Q: What does GGA-PBEsol give for ZrHfSn [P4/nmm]?
A: The lowest zone-centre optic mode frequency (negative when imaginary) is 77.88 cm-1, the ρph(300 K) in the ab plane is 32.26 μΩ cm, the phonon contribution to the c-axis resistivity at 300 K is 105.0 μΩ cm, the electron-phonon mass enhancement parameter λ is 0.470 and the mean free path of electrons at 300 K is 4.339 nm.

Q: What does r²SCAN give for Bi4Se3O4 [No. 38] (-3.6% biaxial strain in the (010) plane)?
A: The lowest zone-centre optic mode frequency (negative when imaginary) is 31.48 cm-1.

Task: estimate the r²SCAN result for Mg3Cu3S4Te2 [No. 156] (at 1 GPa).
Answer: lowest zone-centre optic mode frequency (negative when imaginary) 14.90 cm-1

Q: What does GGA-PBEsol give for SnCGeSi5 [No. 25] (+6.75% shear strain between [001] and [010])?
A: The lowest zone-centre optic mode frequency (negative when imaginary) is 65.05 cm-1.

Task: estimate the optB88-vdW result for SnS2 [Pnnm].
Answer: lowest zone-centre optic mode frequency (negative when imaginary) -96.38 cm-1

Q: What does GGA-PBEsol give for Ag2GeSeTe2 [No. 36]?
A: The lowest zone-centre optic mode frequency (negative when imaginary) is 21.19 cm-1, the average lattice thermal conductivity at 300 K is 0.668 W/m·K and the mean phonon thermal conductivity κph at 300 K, excluding phonon-isotope scattering is 0.671 W/m·K.

Task: estimate the r²SCAN result for MgOsO4 [No. 30] (remark: doubtful).
Answer: lowest zone-centre optic mode frequency (negative when imaginary) 165.3 cm-1

Task: estimate the PET-OMat-S (machine-learned potential) result for InAlP2 [No. 122] (+3% biaxial strain in the (001) plane).
Answer: lowest zone-centre optic mode frequency (negative when imaginary) 85.30 cm-1

Task: estimate the HSE06 result for Ta2Li [No. 11] (at 20 GPa).
Answer: lowest zone-centre optic mode frequency (negative when imaginary) 65.87 cm-1

Q: What does GGA-PBEsol give for GeSi4 [No. 119]?
A: The lowest zone-centre optic mode frequency (negative when imaginary) is 81.63 cm-1.

Task: estimate the PET-OMAD-S (machine-learned potential) result for Pd3In [Pm-3m] (+2% uniaxial strain along [001], other dimensions held).
Answer: lowest zone-centre optic mode frequency (negative when imaginary) 110.4 cm-1

Task: estimate the r²SCAN result for CdAu2GeS2Se2 [C2].
Answer: lowest zone-centre optic mode frequency (negative when imaginary) 36.14 cm-1, mean high-frequency relative permittivity 6.377 and orientationally averaged refractive index in the long-wavelength limit 2.525

Q: What does GGA-PBEsol give for BaRhSi2 [No. 166]?
A: The lowest zone-centre optic mode frequency (negative when imaginary) is 102.6 cm-1, the ρph(300 K) in the ab plane is 40.48 μΩ cm, the phonon contribution to the c-axis resistivity at 300 K is 110.2 μΩ cm, the electron-phonon mass enhancement parameter λ is 0.803 and the mean free path of electrons at 300 K is 2.660 nm.

Task: estimate the r²SCAN result for MoW2N6 [No. 21] (at 1 GPa).
Answer: lowest zone-centre optic mode frequency (negative when imaginary) -32.61 cm-1

Q: What does PET-OMat-S (machine-learned potential) give for Ag2CdSnTe4 [I-42m]?
A: The lowest zone-centre optic mode frequency (negative when imaginary) is 28.85 cm-1.

Q: What does PET-OMat-S (machine-learned potential) give for Ba2AlTaO6 (barium aluminum tantalate) [No. 225]?
A: The lowest zone-centre optic mode frequency (negative when imaginary) is 132.8 cm-1, the average lattice thermal conductivity at 300 K is 6.697 W/m·K and the mean phonon thermal conductivity κph at 300 K, excluding phonon-isotope scattering is 6.721 W/m·K.